Computed values

Within revPBE, the (001) face of potassium hydride [Fm-3m] (22.4 Å thick film) (remark: doubtful: the cell, or its vacuum, may be too small for this result) is found to have an electron affinity of 0.77 eV. Within GGA-PBE, the (110) face of ditantalum pentoxide [Cmmm] (3.7 Å thick film) is found to have an electron affinity of 3.88 eV. Experiment gives Ta2O5 (phase not stated) an electron affinity of 3.3 eV. The (010) face of TiSc2SiO7 [Cm] (13.0 Å thick film) was studied in HSE, where its electron affinity equals 1.78 eV. Within PW91, the (010) face of AlIn2P2Sb [Imm2] (8.5 Å thick film) is found to have an electron affinity of 4.13 eV. Within HSE, the (100) surface of In3P2Sb [I-4m2] (6.5 Å film) is found to have an electron affinity of 4.38 eV. Within HSEsol, the (110) surface of chalcopyrite MgSiAs2 [I-42d] (4.2 Å film) is found to have an electron affinity of 4.07 eV. Within GGA-PBEsol, the (110) face of chalcopyrite silver indium disulfide [I-42d] (4.1 Å thick film) is found to have an electron affinity of 4.07 eV. Within PBE+D2, a sheet of β-zirconium chloronitride (N = 2 layers) is found to have an electron affinity of 4.77 eV. Within revPBE, the (001) face of platinum disulphide [Pnnm] (3.7 Å thick film) is found to have an electron affinity of 3.94 eV. The (10-10) surface of 2H-SiC [P63mc] (10.7 Å film, hydrogen-capped) was studied in WC, where its electron affinity equals 2.29 eV. Within r2SCAN+SOC, a sheet of Hf3TiSe8 [C2/m] (1 layer) is found to have an electron affinity of 5.32 eV. Within DFT-LDA, the (110) surface of zinc-blende SiGe [F-43m] (13.8 Å film, hydrogen-capped) is found to have an electron affinity of 3.73 eV. Within GGA-PBE, a sheet of WSTe [R3m] (2 layers) (remark: doubtful) is found to have an electron affinity of 3.02 eV. Within PBE+D3(BJ), a neutral S vacancy in a sheet of AsSbSTe2 (under +1.5% of biaxial strain in its plane, 35-atom cell) (remark: doubtful) is found to have an electron affinity of 5.19 eV. The (100) surface of Ag5Cl3Br2 [Immm] (7.8 Å film) was studied in GGA-PBEsol, where its electron affinity equals 4.67 eV. Within DFT-LDA, the (001) face of reidite (zirconium(IV) silicate) (5.3 Å thick film) is found to have an electron affinity of 3.72 eV. Within HSE06@PBE, the (001) face of magnesium dicarbide [I4/mmm] (8.4 Å thick film) is found to have an electron affinity of 3.81 eV. Within GGA-PBE, a (11-20) film of lanthanum lutetium oxide (thickness t ≈ 8 Å (ordered-cell indices), Al substitution at the outermost La sites) is found to have an electron affinity of 2.96 eV. The (11-20) surface of HgCd2S2Se [P3m1] (4.2 Å film) was studied in PBE+D3(BJ), where its electron affinity equals 3.94 eV. A sheet of Sb4SeSTe4 [Pm] (layer number N = 1) was studied in PBE+D3(BJ) (remark: doubtful), where its electron affinity equals 4.25 eV. Within GGA-PBE, the (0001) face of ilmenite nickel titanium trioxide (18.4 Å thick film) is found to have an electron affinity of 6.86 eV. A sheet of platinic oxide [P63mc] (N = 2 layers) was studied in PBE+D3(BJ), where its electron affinity equals 5.43 eV. Within DFT-LDA, a sheet of WMo2Te6 is found to have an electron affinity of 3.89 eV. Within PBE0@PBE, the (110) surface of zinc-blende GaSb [F-43m] (4.3 Å film) is found to have an electron affinity of 3.27 eV. In experiments on it, the electron affinity is 4.06 eV (single crystal, (110) face, photoelectric threshold minus gap). The (10-10) face of tin monocarbide [P63mc] (12.3 Å film with H-terminated surfaces) was studied in GGA-PBE, where its electron affinity equals 2.92 eV. The (100) face of ordered Hf0.5Ti0.5O2 [C2/m] (5.1 Å thick film) was studied in GGA-PBEsol, where its electron affinity equals 3.39 eV. Within HSE06@PBE, a sheet of GaIn5Te6 is found to have an electron affinity of 3.73 eV. The (100) surface of Na5Cl3I2 [C2/m] (18.4 Å film) was studied in GGA-PBEsol, where its electron affinity equals 3.13 eV. The (010) face of ordered In0.6Ga0.4As [Cm] (4.2 Å thick film) was studied in GGA-PBE, where its electron affinity equals 3.65 eV. Within HSE06@PBE, the (001) face of t-lanthanum orthoniobate (11.5 Å thick film) is found to have an electron affinity of 2.13 eV. A sheet of boron monophosphide was studied in GGA-PBE, where its electron affinity equals 4.22 eV. The (11-20) surface of MgZnSe2 [R3m] (4.1 Å film) was studied in PBE+D3, where its electron affinity equals 3.10 eV.